aluminum(III) oxide (Al₂O₃) in R3̄, (112̄0) face, 7.2 Å thick film
functional: DFT-PBE
ionization energy: 7.3 eV

hafnium zirconium niobium nitride (Hf₃ZrNb₄N₈) in P6̄m2
functional: DFT-PBEsol
density: 10.57 g/cm^3
average nearest-neighbor distance: 2.205 angstrom
lattice parameter a: 6.057 angstrom
cell length c: 5.490 angstrom
average nearest-neighbor distance around Zr (CN = 6): 2.263 angstrom
average nearest-neighbor distance around Hf (CN = 6): 2.244 angstrom

GeSi₅N₈ in Pm, indium-for-silicon substitution (site 1 of 5), 1 of 10 replaced
functional: DFT-PBE
remark: doubtful: the moment doesn't fit the electron count, so bands are partly filled on this k-mesh
computed largest gap near E_F: 3.431 eV
computed electronic gap between occupied and empty levels: 0.000 eV

lithium silver chloride (LiAgCl₂) in C2/m, cadmium-for-lithium substitution, 1 of 8 replaced
functional: DFT-PBEsol
remark: doubtful: it includes the strain energy of another functional's geometry
substitutional energy: 3.4 eV

AuCu3-type YSn3 in Pm-3m, (111) surface, 5.4 Å film
functional: DFT-r2SCAN
remark: doubtful
electron work function: 4.0 eV

indium gallium phosphide (In₂GaP₃) in Imm2
functional: DFT (LDA)
lattice parameter a: 4.011 angstrom
lattice constant b: 12.05 angstrom
cell length c: 5.700 angstrom
density: 4.727 g/cm^3
average nearest-neighbor distance: 2.401 angstrom
shortest interatomic distance d_min: 2.336 angstrom

CdI2-type hafnium(IV) selenide, isolated sheet, thickness 1 layer
functional: rev-vdW-DF2
effective mass of electrons: 0.30 m_0

MoWCr2Si8 in P-1
functional: r2SCAN+rVV10
E_f: -0.3 eV per atom

molybdenum mononitride (MoN) in P6₃/mmc, tungsten-for-molybdenum substitution (site 2 of 2), 1 of 16 replaced
functional: DFT-PBE
DOS near E_F (about ±0.4 eV): 0.442 states/eV per atom

TaV₂Co₆Ni₃ intermetallic in R3̄m
functional: WC
remark: doubtful: it includes the strain energy of another functional's geometry
mixing enthalpy with respect to R3̄m VCo₂Ni and R3̄m TaCo₂Ni: 16.31 meV per atom

hafnium zirconate (HfZrO₄) in Pc, (010) face, 10.1 Å thick film
functional: DFT (LDA)
ionization energy: 7.2 eV

zinc-blende hafnium(IV) carbide, (110) face, 5.4 Å thick film
functional: PET-OMAD-S+D3(BJ) (machine-learned potential)
surface formation energy: 2.4 J m⁻²
experimental value: HfC (phase not stated): mean surface energy 1.825 J/m² (1773 K, multiphase equilibrium)

Mn₂ZnAl intermetallic in P4/mmm, (110) face, 5.7 Å thick film
functional: DFT (LDA)
electron work function: 4.2 eV

Cu2CoO3 in Pmmn
functional: LDA+U
remark: not the ground state; doubtful
DOS near E_F (about ±0.4 eV): 0.140 states/eV per atom
DOS spin polarization near E_F: -7.48 %
maximum site-projected spin moment: 2.509 μB

In₄N₃P in Pmm2, mercury-for-indium substitution (next to 4 N), dopant: Hg, 25%
functional: DFT-r2SCAN
lattice parameter a: 3.585 angstrom
lattice constant b: 7.529 angstrom
cell length c: 5.429 angstrom
average distance from the impurity site to the 4 nearest atoms: 2.335 angstrom
change in average atomic volume: 3.144 %

AuCu₂Sn₃ intermetallic in C2/m, (110) face, 4.1 Å thick film
functional: PET-OMAD-S (machine-learned potential)
surface formation energy: 0.8 J m⁻²